Formula	Space group	Case	Theory	Remark	Result
B2CS	I-42d	substitutional aluminum on the carbon site (AlC)	r2SCAN with HSE06 band edges	-	zero phonon line (hole capture at charge -1) 1.39 eV; relaxation energy (hole capture at charge -1) 0.26 eV; mean phonon energy (hole capture at charge -1) 85 meV; lower bound on the Huang Rhys factor (hole capture at charge -1) 3.1; classical barrier to nonradiative capture (hole capture at charge -1) 1.23 eV; emission peak if radiative (hole capture at charge -1) 1.13 eV
MgCdTe2	Pmn21	substitutional nickel on the magnesium site (NiMg)	r2SCAN+rVV10 with HSE06 band edges	-	zero phonon line (hole capture at charge -1) 1.52 eV; relaxation energy (hole capture at charge -1) 0.17 eV; mean phonon energy (hole capture at charge -1) 22 meV; lower bound on the Huang Rhys factor (hole capture at charge -1) 7.4; classical barrier to nonradiative capture (hole capture at charge -1) 2.74 eV; emission peak if radiative (hole capture at charge -1) 1.35 eV
Sr(OH)2	Pnma	strontium interstitial (Sr_i)	r2SCAN with HSE06 band edges	further charges may be stable	zero phonon line (hole capture at charge +1) 4.93 eV; relaxation energy (hole capture at charge +1) 1.87 eV; emission peak if radiative (hole capture at charge +1) 3.05 eV; emission width at 300 K (hole capture at charge +1) 1.04 eV
Cs2Te3	Cmc21	substitutional iodine on the tellurium site (ITe), site 8b, x/a = 0.25, y/b = 0.33, z/c = 0.85	r2SCAN+rVV10 with HSE06 band edges	further charges may be stable	zero phonon line (hole capture at charge 0) 0.68 eV; relaxation energy (hole capture at charge 0) 0.19 eV; mean phonon energy (hole capture at charge 0) 8 meV; lower bound on the Huang Rhys factor (hole capture at charge 0) 22.4; classical barrier to nonradiative capture (hole capture at charge 0) 0.33 eV; emission peak if radiative (hole capture at charge 0) 0.49 eV
Cu2CdSnTeSe3	Cm	substitutional antimony on the tin site (SbSn)	r2SCAN+rVV10 with HSE06 band edges	-	zero phonon line (hole capture at charge 0) 0.43 eV; relaxation energy (hole capture at charge 0) 0.15 eV; mean phonon energy (hole capture at charge 0) 16 meV; lower bound on the Huang Rhys factor (hole capture at charge 0) 9.0; classical barrier to nonradiative capture (hole capture at charge 0) 0.14 eV; emission peak if radiative (hole capture at charge 0) 0.29 eV
Al2SiTe	I-42d	antisite tellurium on the aluminum sublattice (TeAl)	r2SCAN+rVV10 with HSE06 band edges	-	zero phonon line (hole capture at charge -1) 0.89 eV; relaxation energy (hole capture at charge -1) 0.16 eV; mean phonon energy (hole capture at charge -1) 24 meV; lower bound on the Huang Rhys factor (hole capture at charge -1) 6.6; classical barrier to nonradiative capture (hole capture at charge -1) 0.82 eV; emission peak if radiative (hole capture at charge -1) 0.73 eV
HgCd2Se2S	Cmc21	substitutional nickel on the cadmium site (NiCd)	r2SCAN+rVV10 with HSE06 band edges	-	zero phonon line (electron capture at charge +1) 0.93 eV; relaxation energy (electron capture at charge +1) 0.23 eV; mean phonon energy (electron capture at charge +1) 21 meV; lower bound on the Huang Rhys factor (electron capture at charge +1) 11.4; classical barrier to nonradiative capture (electron capture at charge +1) 0.52 eV; emission peak if radiative (electron capture at charge +1) 0.70 eV
4H-SnS2	P63mc	sulfur vacancy (VS), on the 2a site, fractional coordinates 0, 0, 0.12	r2SCAN+rVV10 with HSE06 band edges	further charges may be stable	zero phonon line (hole capture at charge +1) 1.22 eV; relaxation energy (hole capture at charge +1) 0.66 eV; mean phonon energy (hole capture at charge +1) 22 meV; lower bound on the Huang Rhys factor (hole capture at charge +1) 29.8; classical barrier to nonradiative capture (hole capture at charge +1) 0.12 eV; emission peak if radiative (hole capture at charge +1) 0.56 eV
spurrite (Ca5Si2O8(CO3))	-	substitutional lithium on the calcium site (LiCa), Wyckoff 4e, x = 0.33, y = 0.01, z = 0.13	r2SCAN with HSE06 band edges	further charges may be stable	zero phonon line (electron capture at charge 0) 5.24 eV; relaxation energy (electron capture at charge 0) 1.34 eV; mean phonon energy (electron capture at charge 0) 73 meV; lower bound on the Huang Rhys factor (electron capture at charge 0) 18.4; classical barrier to nonradiative capture (electron capture at charge 0) 2.84 eV; emission peak if radiative (electron capture at charge 0) 3.90 eV
Ba4B2ON4	Cmce	K on Ba's site, site 8f at 0 0.19 0.31	r2SCAN with HSE06 band edges	further charges may be stable	zero phonon line (electron capture at charge 0) 3.44 eV; relaxation energy (electron capture at charge 0) 0.57 eV; mean phonon energy (electron capture at charge 0) 44 meV; lower bound on the Huang Rhys factor (electron capture at charge 0) 13.2; classical barrier to nonradiative capture (electron capture at charge 0) 3.57 eV; emission peak if radiative (electron capture at charge 0) 2.87 eV
Li3P7	P212121	substitutional arsenic on the phosphorus site (AsP), on the 4a site, fractional coordinates 0.03, 0.93, 0.23	r2SCAN with HSE06 band edges	further charges may be stable	zero phonon line (hole capture at charge -2) 2.16 eV; relaxation energy (hole capture at charge -2) 0.48 eV; mean phonon energy (hole capture at charge -2) 30 meV; lower bound on the Huang Rhys factor (hole capture at charge -2) 16.1; classical barrier to nonradiative capture (hole capture at charge -2) 1.47 eV; emission peak if radiative (hole capture at charge -2) 1.68 eV
HgPbP14	Pnma	Si on P's site, site 4c at 0.09 0.25 0.39	r2SCAN with HSE06 band edges	further charges may be stable	zero phonon line (electron capture at charge 0) 1.22 eV; relaxation energy (electron capture at charge 0) 0.28 eV; mean phonon energy (electron capture at charge 0) 22 meV; lower bound on the Huang Rhys factor (electron capture at charge 0) 12.8; classical barrier to nonradiative capture (electron capture at charge 0) 0.81 eV; emission peak if radiative (electron capture at charge 0) 0.95 eV